Computed values

Compound	Space group	Case	Method	Remark	Result
product-side complex on the gas-phase ligand-exchange pathway from ReCl5 + Al(CH3)3 to Re(CH3)Cl4 + Al(CH3)2Cl	-	multiplicity = 3	PW6B95-D3(BJ)//ωB97X-D3(BJ)	not checked against measurements; strong spin-orbit coupling is left out	enthalpy change from the free reactants at 298 K -189.2 kJ mol⁻¹
gas-phase protolysis MoO2(acac)2 + HN(CH3)2 → MoO2(N(CH3)2)(acac) + Hacac	-	Hacac: acetylacetone (enol), acac: acetylacetonate	PW6B95-D3(BJ)//ωB97X-D3(BJ)	the same calculation in ωB97M-V missed its lab check on activation energies; the saddle lies below the separated products	enthalpy of activation at 298 K (singlet pathway, from separated reactants) 11.5 kJ mol⁻¹
clean Si(001)-2×1 with +1.5% in-plane biaxial strain	-	neutral S atom on Si's site, surface supercell of 2.44 nm²	RPBE//r2SCAN+rVV10	r2SCAN+rVV10 missed its lab check; its electronic state is in doubt; may include the trapping of the dopant's carrier; the reference's carrier lies at the surface, so it depends on that one's depth	energy of the atom in the outermost layer relative to the ninth layer -2.83 eV; segregation energy to the 3rd atomic layer from the 9th, under a dimer row (negative = energetically favored) -1.09 eV; layer-9-to-layer-4 segregation energy, inter-row position, negative values favour segregation -0.26 eV; E(layer 6) − E(layer 9) -0.18 eV
OH-terminated anatase TiO2(001) (4.7 terminal OH nm⁻²)	-	surface O atom (bonded to H and 2 Ti; 0.9 Å below the adsorbate-free surface's top heavy atom) beside the adsorbed product of the step OH* + MeSO3H → O3SMe* + H2O, surface coverage 0.78 nm⁻²	r2SCAN ΔSCF on r2SCAN+rVV10 geometries	its lab check passed, but had no case like this; the real surface's full reconstruction is left out; the product may have lower forms	O 1s binding energy (referenced to the vacuum level of the adsorbate-free surface, calibrated to one measured line) 536.85 eV; ΔE_B(O 1s) relative to the substrate line 1.20 eV; initial-state contribution to the O 1s core-level shift relative to the substrate peak -0.05 eV; final-state (screening) contribution to the O 1s binding energy shift from the substrate line 1.25 eV
bare Cu(100)	-	ordered monolayer of the phosphonic acid C11H26NO3P (R-PO(OH)2 → RPO3H* + ½ H2, R = 11-aminoundecyl), 5.26 molecules per nm², 2 per cell	r2SCAN+rVV10 on rev-vdW-DF2 geometries	not checked against measurements; a proton has passed between the heads, so the equation gives their average form	grafting energy per molecule from the vapour onto the ungrafted surface (favourable when negative) -3.00 eV
the reaction Ru(CH2CHCHCH2)(PhEt)* → Ru(CH2CHCHCH)(PhEt)* + H* on Ru(0001) precovered with 3.8 NH per nm²	-	1.59 nm² cell, PhEt: ethylbenzene	harmonic transition-state theory on RPBE//rev-vdW-DF2	a bond is so stretched that an adsorbate may be little more than its pieces; may be too fast, as any rise to the separated fragments isn't counted; the reactant is unbound in this method, so this means little	log10(k_1/s⁻¹), forward step, T = 200 °C 6.5; log10(k_1/s⁻¹), forward step, T = 300 °C 7.5; log10(k_1/s⁻¹), forward step, T = 400 °C 8.3
(001)-oriented SnF4 surface	-	reaction Sn(tfac)4* → Sn vacancy + Sn(tfac)4(g) (tfac = trifluoroacetylacetonate) at a top Sn atom (originally bonded to 6 F), cell area 1.65 nm²	RPBE//r2SCAN+rVV10	not checked against measurements; a state is an ion pair, not a neutral adsorbed molecule; a state may be metastable	E_des(etch product) 0.20 eV
beta-Ga2O3	-	beryllium–chlorine defect pair (Be_{Ga}–Cl_{O}), charge +1, spin 1/2, on the Ga site with 4 O at a mean 1.84 Å and the O site with 3 Ga at a mean 1.91 Å, about C1 symmetry, nucleus: Cl with 1 Be at 2.15 Å and 2 Ga at 2.36 to 2.40 Å, part of the defect, 2.89 Å from the atom with the most spin	DFT-HSE06	-	³⁵Cl nuclear quadrupole coupling constant e²qQ/h 16.0 MHz; electric field gradient asymmetry parameter 0.56; site spin magnetisation (Voronoi-cell integration) 0.022 electrons; s contribution to the site's PAW-sphere spin magnetisation 0.001 electrons; p-projected spin magnetization within the atom's PAW sphere 0.019 electrons
ordered Hf0.5Zr0.5O2	Pc, #7	gallium–nitrogen defect pair (Ga_{Hf}–N_{O}), polar orthorhombic phase, Hf and Zr in alternate (001) planes, charge +3, at a 3-fold site of O, C1 symmetry, local vibrational mode: the 2nd highest of 2 found about its light atoms, an asymmetric O-N-O stretch	PBEsol at r2SCAN's lattice	its lab check passed, but had no case like this; further local modes may be missing	ν_harm 995 1/cm
GaF3(01-12) with one added GaF3 unit	-	ligand transfer F* + Hacac → acac* + HF, which hands acac to the added Ga atom (originally bonded to 6 F), 2.01 nm² cell	ωB97M-V//r2SCAN+rVV10	r2SCAN+rVV10 missed its lab check on barriers; a bond has opened before the start, over an unknown barrier; a higher saddle may lie on the way; the barrier may be largely the molecule's release from another site	activation barrier relative to the adsorbed state 1.56 eV; transition-state energy relative to the separated reactants -0.64 eV; reverse barrier from the adsorbed products 0.33 eV
amorphous In-Zn oxide (In:Zn = 2:1)	-	In atom (bonded to 4 O at 2.03 to 2.10 Å), defect-free, quenched sample 6	DFT-r2SCAN	such values missed their lab check, which had only other elements; a learned potential made the glass	¹¹⁵In C_Q 156 MHz; quadrupolar asymmetry parameter η_Q 0.84
amorphous oxide of Ga and Zn in the atomic ratio 5:1	-	Ga atom (with a share of the trapped electrons; neighbours O at 1.85, 1.90 and 1.95 Å; nearest metal Ga at 2.39 Å; 1.49 Å from the defect) at an O vacancy (charge 0; the missing O was bonded to 3 Ga; nearest metals Ga at 1.5 Å, Ga at 1.6 Å, Ga at 2.8 Å, Ga at 3.1 Å and Ga at 3.7 Å)	DFT-r2SCAN	such values missed their lab check; a learned potential made the glass	⁷¹Ga quadrupolar coupling constant C_Q -28.4 MHz; quadrupolar asymmetry parameter η_Q 0.60
a single Hf adatom on monolayer WSe2	-	-	HSE06+D3(BJ)//r2SCAN+rVV10	the same calculation in r2SCAN+rVV10 missed its lab check on metal adatoms; the adatom is metastable, as it's lower once it enters or rearranges the surface	adatom adsorption energy E_ads (gas-phase atom as zero, negative if bound) -1.778 eV
Bi_i in amorphous Hf41Si11N48	-	relaxed from the largest voids, site-averaged	PBEsol on r2SCAN geometries	not checked against measurements; a learned potential made the glass	heat of solution relative to bulk Bi 1.60 eV
Mo substituting for Ni at the Σ11 (113)[1-10] symmetric tilt grain boundary in fluorite NiSi2	-	one solute atom per 0.72 nm²	DFT-PBEsol	not checked against measurements	segregation energy at the most stable site, relative to a substitutional site in bulk NiSi2 (negative = favorable segregation) -0.72 eV
Te1 Zn1	-	aluminum–phosphorus defect pair (Al_{Zn}–P_{Te}), charge 0, C3v symmetry, local vibrational mode: the 5th highest of 6 found about its light atoms, mostly of atoms other than the defect's P and Al, in a phonon gap	DFT-r2SCAN	the defect has a further local mode, which wasn't calculated; further local modes may be missing	fractional contribution of a nearby tellurium atom to the kinetic energy of the mode (4th highest of 4 such contributions) 0.02
Al2 O3	-	primary knock-on aluminum atom, corundum phase, 190 atoms, 0 K, recoil atom 6-fold coordinated by O, initial velocity at ≈3° to [0001] and 46° to the vector toward a coordinating atom, along a line passing 0.1 Å from the Al atom 2.6 Å in front	r2SCAN molecular dynamics	-	max. PKA displacement (E_PKA = 39.1 eV) 1.59 Å
splitting of surface-bound Al(CH3)2Cl into surface-bound Al(CH3)2 and Cl on the Al/Ni-terminated (110) face of NiAl already carrying 3.2 CH2CHCH2 adsorbates per square nanometer	-	A = 0.94 nm²	RPBE//rev-vdW-DF2	the saddle has no imaginary mode on a rigid slab	energy of the activated complex relative to the reactant in the gas phase 1.20 eV; transition-state energy relative to that on the clean surface, both referenced to the gas phase 1.15 eV
elementary step CH3C(O)CHC(CH2)O* + O* → CH2C(O)CHC(CH2)O* + OH* on Rh(100)	-	-	rev-vdW-DF2	not checked against measurements	energy change of the surface reaction, each species adsorbed on its own -0.47 eV
reaction AlH(MeCp)* → Al(MeCp)* + H* on Al-terminated D023-ZrAl3(110)	-	-	r2SCAN+rVV10//rev-vdW-DF2	this method puts whole depositions too far uphill	energy change of the surface reaction, each species adsorbed on its own -0.01 eV
In-Ga-Zn oxide (amorphous, 2:1:2 metal atomic ratio)	-	O atom (bonded to 4 In; 3.75 Å from the defect) at an O vacancy (charge +2; the missing O was bonded to 1 In and 3 Zn; nearest metals Zn at 1.9 Å, Zn at 2.4 Å, Zn at 2.4 Å, In at 2.6 Å and Zn at 3.1 Å)	DFT-r2SCAN	such values missed their lab check; a learned potential made the glass	¹⁷O quadrupolar coupling constant C_Q 4.03 MHz; quadrupolar asymmetry parameter η_Q 0.41
monoclinic ZrO2	-	carbon–gallium defect pair (C_{O}–Ga_{Zr}), charge +1, at a 3-fold site of O, C1 symmetry, local vibrational mode: the 2nd highest of 2, an asymmetric O-C-O stretch	DFT-r2SCAN	its lab check passed, but had no case like this; the structure may be metastable in r2SCAN	harmonic isotopic shift Δν relative to ¹²C on ¹³C labeling of the defect's C atom -18.0 1/cm; ¹⁶O → ¹⁸O isotope shift of the harmonic frequency for an O atom 1.43 Å from the defect C atom -14.1 1/cm
SiO2(101) (α-cristobalite, 4.9 single silanols/nm²)	-	band of the antisymmetric Hf-Cl stretch of Cl bonded to Hf (one mode per cell) at the reacting site after the step Ge-O-H* + HfCl4 → Ge-O-HfCl3* + HCl (earlier: GeCl4 binds at O-H and loses Cl as HCl, then H2O replaces the grafted group's Cl with OH, releasing HCl (three times)), simulation cell of 1.6 nm²	r2SCAN+rVV10	the product may have lower forms	mean internuclear distance r of the bonds taking part in the stretch 2.421 Å; Cartesian force constant of the bonded pair projected onto the bond axis 8.4 eV/Å²
the reaction SiH2Cl2* → SiH2Cl* + Cl* on Si-terminated PtSi(011) (axes b < a < c) precovered with 17.7 Pt per nm²	-	1.58 nm² cell	harmonic transition-state theory on optB88-vdW//rev-vdW-DF2	the same calculation in rev-vdW-DF2 missed its lab check on clean surfaces' barriers; the path may rise further; only an estimate, as no saddle converged; further bonds break past the saddle	log10 of the reaction probability per gas-surface collision at 300 °C 0.0
regular As-As bond near the Al2O3/As-terminated In0.5Ga0.5As(001) interface	-	1.2 Å into the In0.5Ga0.5As from interface 1, the upper As-terminated (001) face of In0.5Ga0.5As against Al2O3, total charge 0, reaction: among the atoms of As-As + NH3, a step that breaks As-Al, O-Al and N-H and forms As-H	HISS	one path at one site in one model; a more direct path may be much lower; not checked against measurements	E_TS − E(site⁰) − E(NH3, gas) 1.07 eV
bixbyite In2O3	Ia-3, #206	magnesium–vacancy defect pair (Mg_{In}–Vac_{In}), first In site 6-coordinate by O, mean 2.18 Å, second In site 6-coordinate by O, mean 2.19 Å, spin-only moments 4 μB (charge +2) and 3 μB (charge +1)	HISS	the same atoms are lower as another defect; such values missed their lab check	ΔE_rel at q = +2, initial geometry q = +1 1.17 eV; mean number of phonons emitted (Huang–Rhys factor) on relaxing in charge state +2 from the charge +1 geometry 37; effective phonon frequency ħΩ for charge state +2 in the +2/+1 configuration coordinate diagram 28 meV; ΔE_rel at q = +1, initial geometry q = +2 1.24 eV; mean number of phonons emitted (Huang–Rhys factor) on relaxing in charge state +1 from the charge +2 geometry 36; effective phonon frequency ħΩ for charge state +1 in the +2/+1 configuration coordinate diagram 31 meV
Ge	-	substitutional magnesium, at the measured lattice, charge -1, spin 1/2, about Cs symmetry, nucleus: Ge with 4 Ge at 2.42 to 2.46 Å, 2.42 Å from the atom with the most spin, mean of 2 alike	PBEsol on HSE06 geometries	not fully relaxed; probably depends on the cell's size; sensitive to the k-mesh	site spin magnetisation (Voronoi-cell integration) 0.020 electrons
In-Ga-Zn oxide (amorphous, 1:3:2 metal atomic ratio)	-	O atom (bonded to 2 Ga and 2 Zn; 3.50 Å from the defect) at interstitial H (charge +1; as a hydroxyl; nearest metals Zn at 2.2 Å, Zn at 2.4 Å, In at 2.6 Å, Zn at 2.6 Å and Ga at 2.9 Å)	DFT-r2SCAN	not checked against measurements; a learned potential made the glass; without the cell's charged background, about 0.2 eV higher per unit of positive charge; with the core hole its sign may differ	initial-state O 1s binding energy relative to the average for oxygen in the defect-free film 0.22 eV; initial-state ΔBE(O 1s) vs. the same atom without the defect 0.21 eV
amorphous oxide of In and Zn in the atomic ratio 1:3	-	O atom (neighbours Zn at 1.99 Å (which has 3 O), Zn at 2.06 Å (4 O), In at 2.12 Å (5 O), In at 2.19 Å (6 O); 2.0 Å from the defect) at an O vacancy (charge 0; the missing O was bonded to 3 In and 1 Zn; nearest metals In at 1.8 Å, In at 2.0 Å, Zn at 2.5 Å, In at 2.7 Å and In at 3.5 Å)	HSE06 on r2SCAN geometries	such values missed their lab check; a learned potential made the glass; it may ionize in a larger cell	¹⁷O quadrupolar coupling constant C_Q -3.23 MHz; quadrupolar asymmetry parameter η_Q 0.60
tetragonal (P42/nmc) Hf0.5Zr0.5O2 with Sc on 12.5% of the cation sites and compensating vacancies on 3.12% of the O sites	-	clamped to the polar phase's (001) plane at 0% biaxial strain, in its own lowest orientation, one quasi-random Hf14Zr14Sc4O62 cell	HSE06 on r2SCAN+rVV10 geometries	the same calculation in r2SCAN+rVV10 missed its lab check	relative energy (polar Pca2_1 film = 0) 15.7 meV per formula unit
Al(CH3)2Cl + CH3CH2OH → Al(CH3CH2O)(CH3)2 + HCl (gas-phase protonolysis)	-	-	ωB97X-D3(BJ)	-	Al-O distance (new bond, first product) 1.70 Å; Al-O Mayer BO (bond formed, product 1) 1.14; Hirshfeld charge q(Al) in the first product 0.61 e; H-Cl distance (new bond, second product) 1.28 Å; Mayer bond index for the H-Cl bond formed in the second product 0.99
the reaction Si3H8* → SiH3SiHSiH3* + H* on Si-terminated MnP-type RhSi(011) (axes b < a < c) precovered with 10.1 F per nm²	-	1.58 nm² cell	rev-vdW-DF2	this method missed its lab check on clean surfaces' barriers; the layer has a lower arrangement that the search missed; the surface itself rearranges; counts from the reactant's rearranged layer; the top may be too high, as its layer is in a higher form than the reactant's; may include a further rebuilding of the surface; any barrier to entering the layer is left out; DFT didn't follow the whole path	energy of the activated complex relative to the reactant in the gas phase -0.86 eV